At the transition-state theory on r2SCAN+rVV10 level, one CO2 molecule in amorphous SiOCN with 11% H (modelled as Si40O40N18C10H14) (at one cell's bottleneck, in a ring of 8 Si, 1 C, 2 N and 5 O atoms, centred 2.17 Å from the nearest atom of the undisturbed glass, closest contact C to H 2.35 Å) (remark: not checked against measurements; the glass is a bond-switching model; for the intact gas, which may also react with the glass; uncertain by an order of magnitude or more; a real film may be far more permeable) shows a decadic logarithm of the gas permeability coefficient in mol·m⁻¹·s⁻¹·Pa⁻¹ for that cell at infinite dilution and 200 °C of -15.7 and a decadic logarithm of the gas permeability coefficient in mol·m⁻¹·s⁻¹·Pa⁻¹ for that cell at infinite dilution and 400 °C of -15.7.
According to transition-state theory on r2SCAN+rVV10, one H2O molecule in porous organosilicate glass (SiCOH) with two methyl groups to three Si (modelled as Si27C18O45H54) (at one cell's bottleneck, centred 1.65 Å from the nearest atom of the undisturbed glass, closest contact H to H 2.36 Å) (remark: this method missed its lab check on average over such films; the glass is a bond-switching model; may hold only below about 10^5 Pa; a lower path may be missing; uncertain by an order of magnitude or more; a real film may be far more permeable) has a decadic logarithm of the gas permeability coefficient in mol·m⁻¹·s⁻¹·Pa⁻¹ for that cell at infinite dilution and 25 °C of -11.2.
According to transition-state theory on r2SCAN+rVV10, one Ne atom in a-Si:H with 10 at.% H (H$_{12}$Si$_{108}$ model) (at one cell's bottleneck, in a ring of 8 Si atoms, centred 2.29 Å from the nearest atom of the undisturbed glass, closest contact Ne to Si 2.47 Å) (remark: not checked against measurements; a learned potential made the glass; uncertain by an order of magnitude or more; a real film may be far more permeable) has a decadic logarithm of the gas permeability coefficient in mol·m⁻¹·s⁻¹·Pa⁻¹ for that cell at infinite dilution and 25 °C of -49.9, a decadic logarithm of the gas permeability coefficient in mol·m⁻¹·s⁻¹·Pa⁻¹ for that cell at infinite dilution and 200 °C of -36.7 and a decadic logarithm of the gas permeability coefficient in mol·m⁻¹·s⁻¹·Pa⁻¹ for that cell at infinite dilution and 400 °C of -30.0.
According to transition-state theory on PBE0-D3(BJ) on r2SCAN+rVV10 geometries, one Cl2 molecule in OSG (SiCOH) with one methyl group per three Si atoms (modeled as Si$_{30}$C$_{10}$O$_{55}$H$_{30}$) (remark: not checked against measurements; the glass is a bond-switching model; uncertain by an order of magnitude or more; a real film may be far more permeable; in some cells a lower path may be missing, or the top is approximate, as no saddle converged) has a median log10 gas permeability over 5 cells (mol·m⁻¹·s⁻¹·Pa⁻¹, dilute limit, 200 °C) of -21.2 and a median log10 gas permeability over 5 cells (mol·m⁻¹·s⁻¹·Pa⁻¹, dilute limit, 400 °C) of -19.4.